{"formula": "CuSi₄O₈N₂Cl", "sg": "#11", "case": "element: N", "xc": "the Bethe-Salpeter equation for an X-ray absorption spectrum (on r2SCAN's bands)", "cross-section at the first peak of the N K edge by the Bethe-Salpeter equation [Mb]": 7.96}
{"formula": "NF₃", "sg": "#62", "xc": "the Bethe-Salpeter equation for an X-ray absorption spectrum (on r2SCAN's bands)", "cross-section at the first peak of the N K edge by the Bethe-Salpeter equation [Mb]": 22.79}
{"formula": "MgAl₈O₁₂(NO₃)₂", "sg": "#147", "xc": "the Bethe-Salpeter equation for an X-ray absorption spectrum (on r2SCAN's bands)", "cross-section at the first peak of the N K edge by the Bethe-Salpeter equation [Mb]": 7.09}
{"formula": "γ-Si3N4", "sg": "Fd-3m", "xc": "the Bethe-Salpeter equation for an X-ray absorption spectrum (on r2SCAN's bands)", "cross-section at the first peak of the N K edge by the Bethe-Salpeter equation [Mb]": 1.42}
{"formula": "Zn2NOF5", "sg": "P31m", "xc": "the Bethe-Salpeter equation for an X-ray absorption spectrum (on r2SCAN's bands)", "cross-section at the first peak of the N K edge by the Bethe-Salpeter equation [Mb]": 17.03}
{"formula": "Al₉O₁₂(NO₂)F₂", "sg": "#2", "xc": "the Bethe-Salpeter equation for an X-ray absorption spectrum (on r2SCAN's bands)", "cross-section at the first peak of the N K edge by the Bethe-Salpeter equation [Mb]": 7.61}
{"formula": "(NO)(BF4)", "sg": "P212121", "case": "element: N", "xc": "the Bethe-Salpeter equation for an X-ray absorption spectrum (on r2SCAN's bands)", "cross-section at the first peak of the N K edge by the Bethe-Salpeter equation [Mb]": 15.81}
{"formula": "ZnAlNOF6", "sg": "Pnma", "case": "element: N", "xc": "the Bethe-Salpeter equation for an X-ray absorption spectrum (on r2SCAN's bands)", "cross-section at the first peak of the N K edge by the Bethe-Salpeter equation [Mb]": 14.13}
{"formula": "ZnGaNOF₆", "sg": "#62", "case": "element: N", "xc": "the Bethe-Salpeter equation for an X-ray absorption spectrum (on r2SCAN's bands)", "cross-section at the first peak of the N K edge by the Bethe-Salpeter equation [Mb]": 10.53}
{"formula": "NOF", "sg": "Pnma", "xc": "the Bethe-Salpeter equation for an X-ray absorption spectrum (on r2SCAN's bands)", "cross-section at the first peak of the N K edge by the Bethe-Salpeter equation [Mb]": 9.79}
{"formula": "(CF₄)(NOF₃)", "sg": "#160", "xc": "the Bethe-Salpeter equation for an X-ray absorption spectrum (on r2SCAN's bands)", "cross-section at the first peak of the N K edge by the Bethe-Salpeter equation [Mb]": 17.78}
{"formula": "Li₇N₂H", "sg": "#166", "xc": "the Bethe-Salpeter equation for an X-ray absorption spectrum (on r2SCAN's bands)", "cross-section at the first peak of the N K edge by the Bethe-Salpeter equation [Mb]": 2.17}
{"formula": "MoNOF₇", "sg": "#8", "xc": "the Bethe-Salpeter equation for an X-ray absorption spectrum (on r2SCAN's bands)", "cross-section at the first peak of the N K edge by the Bethe-Salpeter equation [Mb]": 8.16}
{"formula": "NdBN₃H₃", "sg": "#176", "xc": "the Bethe-Salpeter equation for an X-ray absorption spectrum (on r2SCAN's bands)", "cross-section at the first peak of the N K edge by the Bethe-Salpeter equation [Mb]": 2.21}